[HSE06] Zn2Si2SbAs3 (space group C2): volume = 23.1 Å³/atom